Computed values

Within RPBE//r²SCAN+rVV10, the reaction O(surface) + F2(g) → 2 F(surface) + 1/2 O2(g) on restructured clean m-HfO2(001) after substituting 2 F for each of 5.7 O atoms per nm² (periodic surface cell, 1.05 nm² in area) (remark: not checked against measurements) is found to have a mean ΔE_rxn from zero up to this coverage of -4.81 eV. The reaction 1/2 F2(g) → F(surface) on clean Cu(111) surface after uptake of 9.1 F atoms/nm² (periodic surface cell, 0.66 nm² in area) was studied in RPBE//r²SCAN+rVV10 (remark: r2SCAN+rVV10 missed its lab check), where its mean ΔE_rxn from zero up to this coverage equals -2.35 eV and its average reaction energy from 6.1 per nm² to this coverage equals -2.15 eV. The reaction HBr(g) → Br(surface) + 1/2 H2(g) on Si(100) slab with Br surface coverage of 10.2 atoms per square nanometre, built from the bare p(2×2) surface with buckled dimers (periodic surface cell, 1.18 nm² in area) was studied in rev-vdW-DF2//r²SCAN+rVV10 (remark: r2SCAN+rVV10 missed its lab check on metals; a rebuilt layer, which a real surface needn't reach), where its mean ΔE_rxn from zero up to this coverage equals -1.30 eV. The reaction Cl(surface) + 1/2 F2(g) → F(surface) + 1/2 Cl2(g) on Si0.5Ge0.5(100)-(2×1), with one Cl on each dimer atom, after replacing 4.9 Cl per nm² by F (1.23 nm² cell) was studied in rev-vdW-DF2//r²SCAN+rVV10 (remark: r2SCAN+rVV10 missed its lab check on metals; a rebuilt layer, which a real surface needn't reach; one random arrangement of the alloy), where its mean ΔE_rxn from zero up to this coverage equals -1.98 eV. The reaction O(surface) + Cl2(g) → 2 Cl(surface) + 1/2 O2(g) on initially adsorbate-free anatase TiO2(101) with 2.6 × 10¹⁴ O atoms/cm² replaced, 2 Cl for each O (periodic surface cell, 1.16 nm² in area) was studied in RPBE//r²SCAN+rVV10 (remark: not checked against measurements), where its mean ΔE_rxn from zero up to this coverage equals 0.20 eV. The reaction 2 N(surface) + 3/2 O2(g) → 3 O(surface) + N2(g) on initially bare β-Si3N4(10-10), after replacing 2 N by 3 O at 1.5 places per nm² (1.32 nm² cell) was studied in HSE06//r²SCAN+rVV10 (remark: not checked against measurements; a rebuilt layer, which a real surface needn't reach), where its mean ΔE_rxn from zero up to this coverage equals -12.77 eV. Within rev-vdW-DF2//r²SCAN+rVV10, the reaction 1/2 O2(g) → O(surface) on initially bare Ge(100), with buckled dimers (p(2×2)), after adsorbing 18.8 O per nm² (1.28 nm² cell) (remark: r2SCAN+rVV10 missed its lab check on metals; a rebuilt layer, which a real surface needn't reach) is found to have a mean ΔE_rxn from zero up to this coverage of -2.57 eV and an average reaction energy from 12.5 per nm² to this coverage of -2.42 eV. Within r²SCAN+rVV10, the reaction HF(g) → HF(surface, split or whole) on rearranged model of OH-containing a-Ta2O5 with HF adsorbed at an areal density of 6.3 nm⁻² (periodic surface cell, 1.27 nm² in area) (remark: not checked against measurements; a rebuilt layer, which a real surface needn't reach; one patch of a glass that a learned potential made) is found to have a mean ΔE_rxn from zero up to this coverage of -1.25 eV and an average reaction energy from 4.7 per nm² to this coverage of -1.14 eV. The reaction OH(surface) + 1/2 Cl2(g) → Cl(surface) + 1/2 O2(g) + 1/2 H2(g) on rearranged OH-bearing amorphous SiO2 slab with 4.1 Cl atoms per nm² in place of OH (periodic surface cell, 1.45 nm² in area) was studied in rev-vdW-DF2//r²SCAN+rVV10 (remark: not checked against measurements; a rebuilt layer, which a real surface needn't reach; one patch of a glass that a learned potential made), where its mean ΔE_rxn from zero up to this coverage equals 1.78 eV. The reaction O(surface) + 1/2 S2(g) → S(surface) + 1/2 O2(g) on rearranged form of bare β-Ga2O3(010), after replacing 7.3 O per nm² by S (periodic surface cell, 1.37 nm² in area) was studied in HSE06//r²SCAN+rVV10 (remark: not checked against measurements; a rebuilt layer, which a real surface needn't reach), where its mean ΔE_rxn from zero up to this coverage equals 0.86 eV. The reaction Br(g) → Br(surface) on clean Mo(110) surface after uptake of 14.3 Br atoms/nm² (periodic surface cell, 0.84 nm² in area) was studied in rev-vdW-DF2//r²SCAN+rVV10 (remark: r2SCAN+rVV10 missed its lab check; a rebuilt layer, which a real surface needn't reach), where its mean ΔE_rxn from zero up to this coverage equals -2.87 eV. Within rev-vdW-DF2//r²SCAN+rVV10, the reaction Cl(g) → Cl(surface) on initially bare Al(110), after adsorbing 1.1 Cl per nm² (0.90 nm² cell) (remark: r2SCAN+rVV10 missed its lab check) is found to have a mean ΔE_rxn from zero up to this coverage of -3.79 eV. Within r²SCAN+rVV10, the reaction N(surface) + O2(g) → 2 O(surface) + 1/2 N2(g) on TiN(100), bare before modification, with each of 5.6 N per nm² replaced by 2 O (periodic surface cell, 0.71 nm² in area) (remark: not checked against measurements; a rebuilt layer, which a real surface needn't reach) is found to have a mean ΔE_rxn from zero up to this coverage of -6.17 eV. Within rev-vdW-DF2//r²SCAN+rVV10, the reaction O(surface) + 1/2 S2(g) → S(surface) + 1/2 O2(g) on previously adsorbate-free noncrystalline InGaZnO4 surface in which 6.0 oxygen atoms per nm² have been exchanged for sulfur (periodic surface cell, 1.16 nm² in area) (remark: not checked against measurements; a rebuilt layer, which a real surface needn't reach; one patch of a glass that a learned potential made) is found to have a mean ΔE_rxn from zero up to this coverage of 0.63 eV. The reaction Br(g) → Br(surface) on clean Au(100) surface after uptake of 17.8 Br atoms/nm² (periodic surface cell, 1.34 nm² in area) was studied in RPBE//r²SCAN+rVV10 (remark: r2SCAN+rVV10 missed its lab check; a rebuilt layer, which a real surface needn't reach), where its mean ΔE_rxn from zero up to this coverage equals -1.32 eV. The reaction O(surface) + 2 HBr(g) → 2 Br(surface) + H2O(g) on initially bare m-ZrO2(-111) at an oxygen replacement density of 3.0 nm⁻², with 2 Br taking the place of each O (periodic surface cell, 1.33 nm² in area) was studied in rev-vdW-DF2//r²SCAN+rVV10 (remark: not checked against measurements), where its mean ΔE_rxn from zero up to this coverage equals -1.60 eV and its average reaction energy from 1.5 per nm² to this coverage equals -1.15 eV. Within RPBE//r²SCAN+rVV10, the reaction 1/2 H2(g) → H(surface) on initially bare CoSi2(111), ending in a Si-Co-Si trilayer, after adsorbing 12.8 H per nm² (periodic surface cell, 1.10 nm² in area) (remark: not checked against measurements) is found to have a mean ΔE_rxn from zero up to this coverage of -0.20 eV and an average reaction energy from 8.2 per nm² to this coverage of -0.06 eV. The reaction OH(surface) + HCl(g) → Cl(surface) + H2O(g) on hydroxylated bixbyite In2O3(111), with 3.4 bridging OH per nm², after replacing 3.4 OH per nm² by Cl (1.78 nm² cell) was studied in rev-vdW-DF2//r²SCAN+rVV10 (remark: not checked against measurements), where its mean ΔE_rxn from zero up to this coverage equals -0.66 eV and its average reaction energy from 2.3 per nm² to this coverage equals -0.34 eV. The reaction 1/2 Br2(g) → Br(surface) on Br adsorbed on clean NiAl(110), coverage 4.3 nm⁻² (periodic surface cell, 0.92 nm² in area) was studied in r²SCAN+rVV10 (remark: this method missed its lab check), where its mean ΔE_rxn from zero up to this coverage equals -1.96 eV and its average reaction energy from 1.1 per nm² to this coverage equals -1.97 eV. The reaction OH(surface) + 1/2 Cl2(g) → Cl(surface) + 1/2 O2(g) + 1/2 H2(g) on hydroxylated wurtzite ZnO(0001) with 5.6 bridging OH per nm², in which 3.7 OH per nm² have been swapped for Cl (periodic surface cell, 1.08 nm² in area) was studied in RPBE//r²SCAN+rVV10 (remark: not checked against measurements; the polar slab has an unscreened field), where its mean ΔE_rxn from zero up to this coverage equals 0.46 eV. Within rev-vdW-DF2//r²SCAN+rVV10, the reaction 1/2 H2(g) → H(surface) on rearranged form of bare C54-TiSi2(001), after adsorbing 7.7 H per nm² (periodic surface cell, 1.57 nm² in area) (remark: not checked against measurements; a rebuilt layer, which a real surface needn't reach) is found to have a mean ΔE_rxn from zero up to this coverage of -0.18 eV and an average reaction energy from 5.1 per nm² to this coverage of -0.18 eV. The reaction 1/2 H2(g) → H(surface) on 4H-SiC(0001), with one H on each top Si atom, after adsorbing 2.0 H per nm² (periodic surface cell, 0.98 nm² in area) was studied in rev-vdW-DF2//r²SCAN+rVV10 (remark: r2SCAN+rVV10 missed its lab check on metals; a rebuilt layer, which a real surface needn't reach; on the hexagonally stacked one of this polytype's two terraces), where its mean ΔE_rxn from zero up to this coverage equals 0.67 eV. Within rev-vdW-DF2//r²SCAN+rVV10, the reaction OH(surface) + 1/2 Br2(g) → Br(surface) + 1/2 O2(g) + 1/2 H2(g) on rearranged hydroxylated hexagonal La2O3(0001) surface with OH groups, after substitution of Br for 10.0 OH per nm² (periodic surface cell, 1.20 nm² in area) (remark: not checked against measurements; a rebuilt layer, which a real surface needn't reach) is found to have a mean ΔE_rxn from zero up to this coverage of 1.26 eV. The reaction I(g) → I(surface) on initially bare NiSi(010), in the setting Pnma, whose b is the shortest axis, after adsorbing 7.1 I per nm² (1.13 nm² cell) was studied in rev-vdW-DF2//r²SCAN+rVV10 (remark: not checked against measurements; a rebuilt layer, which a real surface needn't reach; the starting surface has a lower form), where its mean ΔE_rxn from zero up to this coverage equals -2.55 eV. Within r²SCAN+rVV10, the reaction S(surface) + HF(g) + 1/2 H2(g) → F(surface) + H2S(g) on monolayer MoS2, after replacing 1.4 S per nm² by F (1.40 nm² cell) (remark: not checked against measurements) is found to have a mean ΔE_rxn from zero up to this coverage of 2.04 eV. The reaction OH(surface) + 1/2 Br2(g) → Br(surface) + 1/2 O2(g) + 1/2 H2(g) on rearranged OH-bearing amorphous Al2O3 slab with 1.8 Br atoms per nm² in place of OH (periodic surface cell, 1.11 nm² in area) was studied in rev-vdW-DF2//r²SCAN+rVV10 (remark: not checked against measurements; a rebuilt layer, which a real surface needn't reach; one patch of a glass that a learned potential made), where its mean ΔE_rxn from zero up to this coverage equals 1.92 eV. Within RPBE//r²SCAN+rVV10, the reaction O(surface) + 2 HCl(g) → 2 Cl(surface) + H2O(g) on (111) surface of cubic bixbyite Y2O3, initially clean, after substitution of 2 Cl for each of 4.6 O atoms per nm² (periodic surface cell, 1.94 nm² in area) (remark: not checked against measurements; a rebuilt layer, which a real surface needn't reach) is found to have a mean ΔE_rxn from zero up to this coverage of -1.69 eV and an average reaction energy from 3.1 per nm² to this coverage of -0.56 eV. Within HSE06//r²SCAN+rVV10, the reaction 1/2 H2(g) → H(surface) on diamond(100)(2×1) + 15.8 H/nm², adsorbed on the bare symmetric-dimer surface (periodic surface cell, 1.01 nm² in area) (remark: r2SCAN+rVV10 missed its lab check on metals; r2SCAN+rVV10's magnetism here may be an artefact) is found to have a mean ΔE_rxn from zero up to this coverage of -2.04 eV and an average reaction energy from 11.9 per nm² to this coverage of -1.96 eV. The reaction H2S(g) → S(surface) + H2(g) on initially bare Ni(111), after adsorbing 9.6 S per nm² (0.62 nm² cell) was studied in RPBE//r²SCAN+rVV10 (remark: r2SCAN+rVV10 missed its lab check; a rebuilt layer, which a real surface needn't reach; its electronic state is in doubt), where its mean ΔE_rxn from zero up to this coverage equals -0.87 eV. The reaction HCl(g) → Cl(surface) + 1/2 H2(g) on initially bare GaAs(110), after adsorbing 13.3 Cl per nm² (1.35 nm² cell) was studied in rev-vdW-DF2//r²SCAN+rVV10 (remark: r2SCAN+rVV10 missed its lab check on metals; a rebuilt layer, which a real surface needn't reach), where its mean ΔE_rxn from zero up to this coverage equals -0.61 eV. The reaction HCl(g) → HCl(surface, split or whole) on pristine GaN(10-10) after adsorption of 9.1 HCl/nm² (periodic surface cell, 0.99 nm² in area) was studied in RPA@PBEsol//r²SCAN+rVV10 (remark: not checked against measurements; a rebuilt layer, which a real surface needn't reach), where its mean ΔE_rxn from zero up to this coverage equals -2.03 eV. The reaction HCl(g) → Cl(surface) + 1/2 H2(g) on clean Pt(111) surface after uptake of 1.2 Cl atoms/nm² (periodic surface cell, 0.80 nm² in area) was studied in r²SCAN+rVV10 (remark: this method missed its lab check; r2SCAN+rVV10's magnetism here may be an artefact), where its mean ΔE_rxn from zero up to this coverage equals -0.72 eV.